First-principles data

An O atom (bonded to 3 Ga; 3.95 Å from the defect) at an O vacancy holding one H (charge +1; as H on metal; the missing O was bonded to 1 In and 2 Zn; nearest metals Zn at 2.0 Å, In at 2.1 Å, Zn at 2.3 Å, Ga at 2.8 Å and Ga at 3.0 Å) in amorphous InGaZnO₄ (a-InGaZnO₄) was studied in HSE06 on r2SCAN geometries (remark: such values missed their lab check; a learned potential made the glass), where its oxygen-17 quadrupolar coupling C_Q equals 5.49 MHz.